r2SCAN with HSE06 band edges gives the AlN (0001)–TaAl3 interface (remark: this method failed its lab check) an electron injection barrier of 2.93 eV and a hole injection barrier of 2.67 eV.